Calculated properties

When a Zn atom (bonded to 4 O; 3.43 Å from the defect) at an O vacancy holding one H (charge +1; as H on metal; the missing O was bonded to 1 Ga and 3 Zn; nearest metals Ga at 1.8 Å, Zn at 2.0 Å, Zn at 2.3 Å, Zn at 3.1 Å and Ga at 3.4 Å) in amorphous gallium-zinc oxide (1:2 Ga:Zn) is calculated with r²SCAN (remark: not checked against measurements; a learned potential made the glass; includes a lasting rearrangement of the glass; without the cell's charged background, about 0.2 eV higher per unit of positive charge; with the core hole its sign may differ), the initial-state Zn 1s binding-energy shift (relative to its element's mean in the defect-free film) is 0.20 eV and the initial-state Zn 1s binding-energy shift (relative to the same atom without the defect) is 0.11 eV.
When a Zn atom (with a share of the trapped electrons; neighbours O at 2.03, 2.08 and 2.09 Å; nearest metal Ga at 2.50 Å; 1.66 Å from the defect) at an O vacancy holding one H (charge -1; as H on metal; the missing O was bonded to 2 Ga and 1 Zn; nearest metals Zn at 1.7 Å, Ga at 1.7 Å, Ga at 2.1 Å, Zn at 3.4 Å and Ga at 3.5 Å) in amorphous gallium-zinc oxide (1:1 Ga:Zn) is calculated with r²SCAN (remark: not checked against measurements; a learned potential made the glass; metals trap two of the electrons; without the cell's charged background, about 0.2 eV higher per unit of positive charge; with the core hole its sign may differ), the initial-state Zn 1s binding-energy shift (relative to its element's mean in the defect-free film) is 0.57 eV and the initial-state Zn 1s binding-energy shift (relative to the same atom without the defect) is 0.34 eV.
When a Zn atom (bonded to 4 O; 3.23 Å from the defect) at an O vacancy holding one H (charge +1; as H on metal; the missing O was bonded to 4 Zn; nearest metals Zn at 1.9 Å, Zn at 1.9 Å, Zn at 2.1 Å, Zn at 2.6 Å and Zn at 3.2 Å) in amorphous indium-zinc oxide (1:5 In:Zn) is calculated with r²SCAN (remark: not checked against measurements; a learned potential made the glass; without the cell's charged background, about 0.2 eV higher per unit of positive charge; with the core hole its sign may differ), the initial-state Zn 1s binding-energy shift (relative to its element's mean in the defect-free film) is 0.15 eV and the initial-state Zn 1s binding-energy shift (relative to the same atom without the defect) is 0.11 eV.
We ran r²SCAN on a Zn atom (neighbours O at 1.98, 2.05 and 2.16 Å; H at 1.67 Å; nearest metal Zn at 2.85 Å; 1.67 Å from the defect) at interstitial H (charge -1; as H on metal; nearest metals Zn at 1.7 Å, Zn at 1.7 Å, Zn at 2.2 Å, Zn at 2.8 Å and Zn at 3.4 Å) in amorphous gallium-zinc oxide (1:5 Ga:Zn) (remark: not checked against measurements; a learned potential made the glass; usually not the lowest form at this charge; without the cell's charged background, about 0.2 eV higher per unit of positive charge; with the core hole its sign may differ) and found that its initial-state Zn 1s binding-energy shift (relative to its element's mean in the defect-free film) is 0.42 eV and its initial-state Zn 1s binding-energy shift (relative to the same atom without the defect) is 0.09 eV.